Computed values

tetragonal YCrCoSi2 (P4/nmm, #129), (103) face | DFT-r2SCAN | surface energy γ 1.66 J/m²
monoclinic CaY2Ag2O5 (P21/m, #11) | DFT-r2SCAN | formation energy -2.62 eV per atom
orthorhombic ZrTi2O5 (Cmc21, #36) | r2SCAN+U | atomic volume 12.9 A^3/atom
monoclinic Cu4ZrTi2O8 (P2/m, #10), (11-1) face | DFT-r2SCAN | surface energy γ 0.64 J/m²
monoclinic AgNbO3 (C2/c, #15) | DFT-r2SCAN | net spin moment 0.00 Bohr magnetons per atom
CaCu5-type YFe5 | DFT-r2SCAN | magnetization μ_0M (r2SCAN) 1.59 T
monoclinic ZnScNb2N5 (P2/m, #10) | r2SCAN+rVV10 | crystallographic density D_x 5.35 g/cm³ | ΔE vs. competing phases 67 meV/atom | cohesive energy E_c 6.02 eV per atom
TcFe2B (I-4), double counting: fixed, bands: pbesol, kelvin: 600 | PBEsol+DMFT at 600 K with a fixed double counting | relative DMFT spectral weight of the magnetic ions at the poorer gap edge (taken as 0 for no gap or a gap set by a wide band) 0.00 %